First-principles data

According to r2SCAN+U, AlVF5 in Immm has an elastic constant (C11) of 269 GPa, an elastic constant (C12) of 70.3 GPa, an elastic constant (C13) of 24.0 GPa, an elastic constant (C22) of 178 GPa, an elastic constant (C23) of 18.1 GPa and an elastic constant (C33) of 359 GPa.
According to r2SCAN, CaRhZn2 in Cmcm (remark: elastically unstable) has an elastic constant (C44) of -2.5 GPa, an elastic constant (C55) of 46.1 GPa and an elastic constant (C66) of 19.3 GPa.
According to r2SCAN, Sc2TiZn in P4/mmm has an elastic constant (C11) of 130 GPa, an elastic constant (C12) of 30.8 GPa, an elastic constant (C13) of 62.3 GPa, an elastic constant (C33) of 103 GPa, an elastic constant (C44) of 72.8 GPa and an elastic constant (C66) of 41.4 GPa.
According to r2SCAN, Nb3VIr4 in P2/m has an elastic constant (C11) of 461 GPa, an elastic constant (C12) of 179 GPa, an elastic constant (C13) of 189 GPa, an elastic constant (C22) of 471 GPa, an elastic constant (C23) of 159 GPa and an elastic constant (C33) of 457 GPa.
At the r2SCAN level, Y3Au4In2 in Amm2 shows an elastic constant (C44) of 41.4 GPa, an elastic constant (C55) of 46.4 GPa and an elastic constant (C66) of 47.5 GPa.
According to r2SCAN+rVV10, CdSnSbAs in Cc has an elastic constant (C46) of -0.3 GPa.
At the r2SCAN level, La4Au3Zn in Pmm2 shows an elastic constant (C11) of 80.5 GPa, an elastic constant (C12) of 50.6 GPa, an elastic constant (C13) of 50.0 GPa, an elastic constant (C22) of 89.0 GPa, an elastic constant (C23) of 51.6 GPa and an elastic constant (C33) of 87.8 GPa.
At the r2SCAN level, La2Ti2O7 in P21 shows an elastic constant (C46) of 1.0 GPa.